{"compound": "rutile GeO2", "space_group": "P42/mnm, no. 136", "method": "PBEsol", "remark": "the same calculation in r2SCAN+rVV10 missed its lab check", "static permittivity (at 0 K)": 14.3}
{"compound": "cubic BaSnO3", "space_group": "Pm-3m", "method": "r²SCAN+rVV10 with PBEsol's Born charges and ε∞", "static permittivity (at 0 K)": 18.3}
{"compound": "rock-salt CaO", "space_group": "Fm-3m", "method": "LDA", "remark": "this method missed its lab check", "static permittivity (at 0 K)": 14.9}
{"compound": "PrAlO3", "space_group": "R-3c", "method": "r²SCAN+rVV10 with PBEsol's Born charges and ε∞", "static permittivity (at 0 K)": 23.2}
{"compound": "AlGdO3 perovskite", "space_group": "Pnma, no. 62", "method": "r²SCAN+rVV10 with PBEsol's Born charges and ε∞", "static permittivity (at 0 K)": 17.6}
{"compound": "orthorhombic Sn2Sr3O7", "space_group": "Cmc21, no. 36", "method": "LDA", "remark": "not checked against measurements", "static permittivity (at 0 K)": 15.3}
{"compound": "CdHfO3", "space_group": "R3c", "method": "PBEsol", "remark": "not checked against measurements", "static permittivity (at 0 K)": 25.6}
{"compound": "monoclinic Sn3Ca4O10", "space_group": "P21/c, no. 14", "method": "r²SCAN+rVV10 with PBEsol's Born charges and ε∞", "remark": "the Ruddlesden-Popper cell can't hold tilts that may lower it", "static permittivity (at 0 K)": 14.1}
{"compound": "orthorhombic SnSrO3", "space_group": "Pnma, no. 62", "method": "PBEsol", "static permittivity (at 0 K)": 17.1}
{"compound": "Sr2SnO4", "space_group": "P42/ncm", "method": "LDA", "static permittivity (at 0 K)": 14.1}
{"compound": "RbTaO3", "space_group": "Amm2", "method": "PBEsol", "remark": "the same calculation in r2SCAN+rVV10 missed its lab check; a very soft mode makes the permittivity uncertain along one axis; functionals disagree over twofold along one direction; functionals disagree on whether it's polar; the cell is polar, so this may be a frozen ferroelectric's response; its symmetry isn't settled; one mode may be slightly unstable; the soft mode is very sensitive to the pseudopotentials", "static permittivity (at 0 K)": 4060.0}
{"compound": "tetragonal Hf3Ba4O10", "space_group": "I4/mmm, no. 139", "method": "LDA", "remark": "its symmetry isn't settled", "static permittivity (at 0 K)": 35.8}
{"compound": "tetragonal Hf2Ba3O7", "space_group": "I4/mmm, no. 139", "method": "r²SCAN+rVV10 with PBEsol's Born charges and ε∞", "static permittivity (at 0 K)": 28.1}
{"compound": "monoclinic Zr3Sr4O10", "space_group": "P21/c, no. 14", "method": "LDA", "remark": "the Ruddlesden-Popper cell can't hold tilts that may lower it", "static permittivity (at 0 K)": 27.1}
{"compound": "orthorhombic AlYO3", "space_group": "Pnma, no. 62", "method": "PBEsol", "static permittivity (at 0 K)": 17.0}
{"compound": "tetragonal TiPbO3", "method": "PBEsol", "remark": "the same calculation in r2SCAN+rVV10 missed its lab check; functionals give different forms of the perovskite cell; the cell is polar, so this may be a frozen ferroelectric's response", "static permittivity (at 0 K)": 61.8}
{"compound": "orthorhombic Sn2Ca3O7", "space_group": "Cmc21, no. 36", "method": "PBEsol", "remark": "not checked against measurements", "static permittivity (at 0 K)": 14.9}
{"compound": "orthorhombic AlDyO3", "space_group": "Pnma, no. 62", "method": "r²SCAN+rVV10 with PBEsol's Born charges and ε∞", "static permittivity (at 0 K)": 16.5}
{"compound": "monoclinic Zr3Ca4O10", "space_group": "P21/c, no. 14", "method": "PBEsol", "remark": "the Ruddlesden-Popper cell can't hold tilts that may lower it", "static permittivity (at 0 K)": 27.1}
{"compound": "orthorhombic TiCa2O4", "space_group": "Pbca, no. 61", "method": "LDA", "remark": "the same calculation in r2SCAN+rVV10 missed its lab check", "static permittivity (at 0 K)": 48.4}
{"compound": "SmAlO3", "space_group": "Pnma", "method": "LDA", "static permittivity (at 0 K)": 18.5}
{"compound": "tetragonal HfBa2O4", "space_group": "I4/mmm, no. 139", "method": "LDA", "static permittivity (at 0 K)": 33.5}
{"compound": "monoclinic NbAgO3", "space_group": "P21/c, no. 14", "method": "r²SCAN+rVV10 with PBEsol's Born charges and ε∞", "remark": "this method missed its lab check", "static permittivity (at 0 K)": 67.4}
{"compound": "monoclinic NbNaO3", "space_group": "Cc, no. 9", "method": "r²SCAN+rVV10 with PBEsol's Born charges and ε∞", "remark": "this method missed its lab check; functionals give different space groups; the cell is polar, so this may be a frozen ferroelectric's response", "static permittivity (at 0 K)": 41.9}
{"compound": "orthorhombic AlLaO3", "space_group": "Imma, no. 74", "method": "LDA", "static permittivity (at 0 K)": 25.3}